First-principles data

formula, space group, system, functional, remark, result
C1 Ti1, "Fm3̄m, #225", "Ag diffusing by the vacancy mechanism, substituting for C, as a complex with a vacant C site", PBEsol on r2SCAN geometries, not checked against measurements; activation energies built on it missed their lab check, "migration energy for three-dimensional diffusion 2.98 eV; maximum saddle-point energy of the dopant-moving jumps, with the lowest dopant–vacancy pair as zero 1.66 eV"
N1 V1, "P6̄m2, #187", interstitial Co diffusion, RPBE on r2SCAN geometries, not checked against measurements, "migration energy for three-dimensional diffusion 2.50 eV; transition-state solution energy of Co, highest saddle, vs. elemental bulk Co 9.46 eV"
Mo1 P1, "P6̄m2, #187", "Al diffusing by the vacancy mechanism, substituting for P, as a complex with a vacant P site", r2SCAN, not checked against measurements; activation energies built on it missed their lab check, "E_m in the (001) plane 1.95 eV; upper bound on the 3D migration barrier 4.76 eV; maximum saddle-point energy of the dopant-moving jumps, with the lowest dopant–vacancy pair as zero 1.27 eV"
alpha-quartz GeO₂, -, "interstitial F diffusion, path: the lowest for long-range travel along one line, charge -1", HSE06, not checked against measurements, diffusion energy barrier 0.37 eV
the Si vacancy on Si/Ta-terminated CuAl2-type Ta2Si(110), -, "ideal cut, lowest-energy termination", RPBE, the same calculation in r2SCAN missed its lab check on pure metals' adatoms; its lowest form is Ta vacancy plus Ta on Si's site; this ideal face wouldn't be stable in equilibrium, "migration barrier parallel to [001] 0.78 eV; total activation energy of diffusion (E_form + E_mig) in the [001] direction, stoichiometric crystal at 300 °C 2.11 eV; migration energy barrier E_m along [001] with respect to the path's lowest metastable configuration 0.67 eV; diffusion barrier E_m perpendicular to [001] 1.87 eV; activation energy Q for diffusion transverse to [001], formation plus migration, at exact stoichiometry and 300 °C 3.20 eV; saddle-point energy for migration across [001] relative to the path's lowest metastable state 1.76 eV"
Nb, "Im3̄m, #229", "Nb vacancy hopping, path: a nearest-neighbour hop", PBEsol, an unconfirmed saddle, diffusion energy barrier 0.41 eV
Rh, Fm-3m, "Ru migration by the vacancy mechanism, path: the lowest for long-range travel, on Rh's site, paired with a vacancy of Rh", r2SCAN, -, diffusion energy barrier 2.08 eV
adsorbed atomic Si on the Si/V-terminated surface of (0001)-oriented C40 VSi₂, -, surface reconstruction not considered, RPBE, the same calculation in r2SCAN missed its lab check on pure metals' adatoms; uses lower magnetic states in which it wasn't relaxed; this ideal face wouldn't be stable in equilibrium; the path runs obliquely to this direction, migration energy barrier ΔE_m for the slower of two perpendicular axes in the surface plane 0.60 eV; activation barrier for surface hopping along the faster of two axes at right angles 0.60 eV
Al adatom on the Ca-terminated (001) surface of I4/mmm Al₄Ca, -, "ideal bulk truncation, energetically most favorable termination", RPBE, the same calculation in r2SCAN missed its lab check on pure metals' adatoms; uses lower magnetic states in which it wasn't relaxed; this ideal face wouldn't be stable in equilibrium, "migration energy E_m 0.41 eV; total activation energy of diffusion (E_form + E_mig), stoichiometric crystal at 300 °C 1.29 eV"
diffusion of the Ni vacancy along the Σ3 (111)[1-10] symmetric tilt grain boundary in fluorite NiSi2, -, -, r2SCAN, not checked against measurements, "E_m along [11̄0] 1.82 eV; E_m along [112̄] 1.82 eV; minimum migration barrier over directions, relative to the bulk value -0.41 eV; migration barrier in the easiest direction minus the bulk's, plus the segregation energy -0.55 eV"
diffusion of V_Ni along the Σ3 (112) symmetric tilt grain boundary with a [11̄0] tilt axis in CsCl-type NiAl, -, -, r2SCAN, not checked against measurements; may depend on the cell's width, "E_m along [11̄0] 1.89 eV; E_m along [111̄] 2.31 eV; minimum migration barrier over directions, relative to the bulk value -0.90 eV; migration barrier in the easiest direction minus the bulk's, plus the segregation energy -0.91 eV"
fcc Ir, "Fm3̄m, #225", "vacancy-assisted diffusion of substitutional Ru on Ir sites, path: the lowest for long-range travel", RPBE, -, diffusion energy barrier 2.66 eV
Re, "P6₃/mmc, #194", "Re vacancy hopping, diffusion of a constituent element", r2SCAN, not checked against measurements, migration energy for three-dimensional diffusion 1.67 eV
vacancy left by removing one Ru atom from the hcp Ru(112̄1) surface, -, "larger periodic cell containing 140 sites, ideal bulk-truncated surface", RPBE, the same calculation in r2SCAN missed its lab check on pure metals' adatoms; this ideal face wouldn't be stable in equilibrium, migration barrier parallel to [11̄0] 1.16 eV; diffusion barrier E_m perpendicular to [11̄0] 1.16 eV
Mo, Im-3m, "Ni migration by the vacancy mechanism, path: the lowest for long-range travel, on Mo's site, paired with a vacancy of Mo", r2SCAN, -, diffusion energy barrier 1.29 eV
diffusion of the Al self-interstitial along the coincidence interface of Al-terminated θ-CuAl2(001) with TiN(001), -, "matched at 1:4 surface cells, rotated by 0°, TiN strained by 0.3% and 0.3%", r2SCAN, "this method missed its lab check; an idealized interface; the defect's lowest form includes an antisite, and might come apart", "E_m along [010] 0.29 eV; E_m along [1̄00] 0.29 eV; minimum migration barrier over directions, relative to the bulk value -0.61 eV; migration barrier in the easiest direction minus the bulk's, plus the segregation energy -1.65 eV"